Simulation summary

At the PBE+D3 level, CsBa2PI2 [P-6m2] (+3.38% shear strain between [0001] and [11-20]) (remark: doubtful) shows a directional harmonic mean hole mass ⟨1/mh*⟩⁻¹ of 5.489 m0. According to PBE+D3, Bi2IBr [Cm, No. 8] has a directional harmonic mean hole mass ⟨1/mh*⟩⁻¹ of 0.516 m0. According to GGA-PBEsol, BiAuCl4 [C2/m, No. 12] (remark: doubtful) has a directional harmonic mean hole mass ⟨1/mh*⟩⁻¹ of 1.721 m0. According to DFT-LDA, WSSe [P-6m2, No. 187] has a directional harmonic mean hole mass ⟨1/mh*⟩⁻¹ of 0.715 m0. At the SCAN level, SnBaGe3O9 [P-6c2, No. 188] shows a directional harmonic mean hole mass ⟨1/mh*⟩⁻¹ of 4.445 m0. According to GGA-PBE, ZnPbSeTe [P3m1, No. 156] has a directional harmonic mean hole mass ⟨1/mh*⟩⁻¹ of 0.367 m0, an elastic constant C11 of 60.02 GPa, an elastic constant C12 of 27.47 GPa, an elastic constant C13 of 18.69 GPa and an elastic constant C33 of 48.73 GPa. At the GGA-PBEsol level, KSbS2 [C2/c] (+1.12% shear strain between [001] and [010]) shows a directional harmonic mean hole mass ⟨1/mh*⟩⁻¹ of 0.810 m0, an E(ε) − E(0) of 0.072 meV per atom and a shear stress of 0.072 GPa. According to r²SCAN, Al3GaN4 [P-43m, No. 215] (+5.4% [001]/[110] shear strain) has a directional harmonic mean hole mass ⟨1/mh*⟩⁻¹ of 0.683 m0, an E(ε) − E(0) of 18.05 meV per atom and a shear stress of 10.07 GPa. At the DFT-LDA level, Zr2N2S [P6_3/mmc, No. 194] (-3% strain applied along the [1-100] axis) shows a directional harmonic mean hole mass ⟨1/mh*⟩⁻¹ of 0.447 m0, an E(ε) − E(0) of 7.859 meV per atom and an axial stress under uniaxial loading (tensile positive) of -5.896 GPa. According to GGA-PBEsol, SrAl2TiO6 [P4/mmm] (on the lattice of SrAl2ZrO6) has a directional harmonic mean hole mass ⟨1/mh*⟩⁻¹ of 0.625 m0. According to WC, InScY2N4 [P4mm, No. 99] has a directional harmonic mean hole mass ⟨1/mh*⟩⁻¹ of 0.368 m0. At the GGA-PBE level, Ba3ZrSn2O9 [Cmmm] (remark: doubtful) shows a directional harmonic mean hole mass ⟨1/mh*⟩⁻¹ of 1.110 m0. According to r²SCAN, Sn2ZrSr3O9 [Cmmm, No. 65] (remark: doubtful) has a directional harmonic mean hole mass ⟨1/mh*⟩⁻¹ of 1.164 m0. According to GGA-PBEsol, MgCd2ZnS4 [P3m1] (-1% uniaxial strain along [1-100]) has a directional harmonic mean hole mass ⟨1/mh*⟩⁻¹ of 0.450 m0, an E(ε) − E(0) of 0.460 meV per atom and an axial stress under uniaxial loading (tensile positive) of -0.546 GPa. At the mBJ level, NbTaLiAgO6 [R3, No. 146] (remark: doubtful) shows a directional harmonic mean hole mass ⟨1/mh*⟩⁻¹ of 2.356 m0. According to r²SCAN, Pb6S5Se [P-3m1] (+1.5% biaxial strain in the (0001) plane) has a directional harmonic mean hole mass ⟨1/mh*⟩⁻¹ of 0.165 m0.